Computed values

At the MS0 level, Ru5CrSi4 (#123) (remark: not the ground state) shows a net spin moment of 0.3 Bohr magnetons per atom.

At the r2SCAN level, the (10-10) Al4CoRh2Ir surface (#166) (3.6 Å film) shows a net spin moment of 0.2 Bohr magnetons per atom.

According to HSE06, MoZnF6 (#148) has a net spin moment of 0.2 Bohr magnetons per atom.

At the HSE06 level, the (11-20) Cu3Ni surface (#187) (5.0 Å film) (remark: doubtful: the cells may be in different spin or electronic states, so their differences needn't come from the stated change) shows a net spin moment of 0.3 Bohr magnetons per atom.

According to HSE06, Cu8Fe (#139) (remark: not the ground state) has a net spin moment of 0.4 Bohr magnetons per atom.

According to HSE06, a (001) film of Fe2PdNi6 (about 7 Å thick (on the ordered crystal's own axes), with Pt for the outermost Ni) (remark: doubtful: the cells may be in different spin or electronic states, so their differences needn't come from the stated change) has a net spin moment of 1.3 Bohr magnetons per atom.

At the HSE06 level, Cr5MgTe6Se2 (#160) shows a net spin moment of 1.1 Bohr magnetons per atom.

According to PBEsol, Os2FeZrB2 (#65) has a net spin moment of 0.2 Bohr magnetons per atom.

According to r²SCAN+SOC, a (111)-oriented film of Al3Dy (about 7 Å thick, with Sc for the outermost Dy) (remark: doubtful) has a net spin moment of 0.4 Bohr magnetons per atom.

According to HSE06, the (10-10) Mo2FeKO8 surface (#164) (14.8 Å film) (remark: doubtful: two programs disagree under PBEsol) has a net spin moment of 0.4 Bohr magnetons per atom.

According to LDA, NiPd2Co (#160) has a net spin moment of 0.8 Bohr magnetons per atom.

At the PBEsol level, the (100) CuIrSr2O6 surface (#87) (8.0 Å film) (remark: not the ground state) shows a net spin moment of 0.2 Bohr magnetons per atom.

At the r²SCAN+D3(BJ) level, a 2D sheet of CuAsF5 (#15) (2 layers) (remark: not the ground state) shows a net spin moment of 0.1 Bohr magnetons per atom.

According to PBEsol, RhCoHgGa (F-43m) has a net spin moment of 0.1 Bohr magnetons per atom.

At the r²SCAN+rVV10 level, the (11-20) Pd3Co5 surface (#160) (6.5 Å film) shows a net spin moment of 1.3 Bohr magnetons per atom.

According to PBEsol, SnCoLaN (#129) has a net spin moment of 0.1 Bohr magnetons per atom.